According to PBEsol, γ-TiAl (space group P4/mmm) (-3% uniaxial strain along [001]) (remark: without LO-TO splitting) has a highest phonon wavenumber at q = 0 (without LO–TO splitting) of 327 cm^-1.

According to MACE-MPA-0 (machine-learned potential), tetragonal NaPVO4 (space group I-4) (on the lattice of NaBVO4) has a softest optical mode frequency at q = 0 (negative if unstable) of -85.13 cm^-1.